When Ca2NF in R-3m is calculated with r2SCAN, the incompressibility is 75 GPa.

When Nb2MoB2 (niobium molybdenum boride) in P4/mbm is calculated with r2SCAN, the formation enthalpy is -0.7 eV atom⁻¹.

When CaMg7V8O16 (calcium magnesium vanadium oxide) in P-1 is calculated with HSE06, the theoretical density is 4.61 g/cm^3 and the formation energy with respect to competing phases is 18 meV per atom.

We ran RPBE on lacunar spinel Mo4AlS8(110) in F-43m and found that its DFT (RPBE) adsorption energy for H* is -0.13 eV.

We ran r2SCAN on double perovskite MoMgBa2O6 and found that its mean atomic volume is 13 Å3/atom.

When intermetallic KHg(100) in P-1 is calculated with r2SCAN, the surface formation energy is 0.2 J m⁻².

We ran the study of doping limits (r2SCAN, against HSE06's band edges) on MgIn14SnO24 (magnesium indium tin oxide) in P-1 and found that its p-type doping limit relative to the valence band maximum is 2.40 eV and its upper limit of the Fermi level under n-type doping, measured down from the CBM is -0.76 eV.

When intermetallic Pt2CuSn in I4/mmm is calculated with LDA, the theoretical density is 15.92 g/cm^3, the formation energy with respect to competing phases is 35 meV per atom and the D(E_F) is 0.26 per eV per atom.